Task: estimate the HISS result for an N vacancy near the Si$_3$N$_4$/Al$_{0.25}$Ga$_{0.75}$N interface, polar faces of Al$_{0.25}$Ga$_{0.75}$N (in the Al$_{0.25}$Ga$_{0.75}$N layer, 3.9 Å from its metal-polar (0001) boundary with Si$_3$N$_4$ (interface 1)) (remark: one site in one model; shallow levels aren't counted).
Answer: stable charge state q at E$_F$ = E$_V$ (Al$_{0.25}$Ga$_{0.75}$N) 3 e and stable charge state at the CBM of Al$_{0.25}$Ga$_{0.75}$N -1 e